formula  symmetry  case  theory  remark  result
Rh  Fm-3m  Cu on Rh's site next to a vacancy of Rh, in the lowest form on its migration path  RPBE  a rival form or path lies close; the same calculation in PBEsol missed its lab check  Ω_rel -5.8 Å3
hexagonal La2O3  P-3m1  Ni on La's site, in its lowest form at each charge  DD-r2SCAN  not checked against measurements  Ω_rel for q = -1 with EF at the valence-band maximum -2.9 Å3; charge-state -1 relaxation volume, Fermi level pinned to the conduction band edge -3.4 Å3